Task: estimate the HSE06 result for a single Si vacancy in the near-interface region of Si₂N₂O on (001)-oriented Si (3.5 Å deep on the Si side of interface 2, 4 Si bonds at the site) (remark: one site in one model; includes a wider rearrangement of the stack; the carrier is trapped on other atoms nearby; this method missed its lab check; includes rebonding).
Answer: ε_vert(-2→-1) − EV(Si) 0.71 eV, lattice relaxation energy following the vertical -2 → -1 transition 0.27 eV and configuration-coordinate difference ΔQ between the -1 and -2 charge states 8.4 amu^½ Å

Task: estimate the HSE06 result for interstitial H near the interfaces of ZrO₂ on an interfacial SiO₂ layer on Si(001) (0.7 Å into the amorphous SiO2 from interface 1, the upper (001) face of Si against SiO2, bonded to 2 Si at charge +1, bonded to 1 Zr at charge -1) (remark: one site in one model; one charge is only metastable; its rebonding leaves an atom further out short of a bond; its depth differs with its charge; this method missed its lab check; includes rebonding).
Answer: ε_vert(0→-1) − EV(Si) 1.35 eV, lattice relaxation energy following the vertical 0 → -1 transition 1.87 eV and configuration-coordinate difference ΔQ between the 0 and -1 charge states 12.1 amu^½ Å

Task: estimate the HSE06 result for a single Si vacancy in the near-interface region of Si₃N₄ on (001)-oriented Si (5.4 Å deep on the Si side of interface 1, 4 Si bonds at the site) (remark: one site in one model; this method missed its lab check).
Answer: ε_vert(-1→-2) − EV(Si) 1.45 eV, lattice relaxation energy following the vertical -1 → -2 transition 0.33 eV, ε_vert(-2→-1) − EV(Si) 0.79 eV, lattice relaxation energy following the vertical -2 → -1 transition 0.33 eV and configuration-coordinate difference ΔQ between the -1 and -2 charge states 3.3 amu^½ Å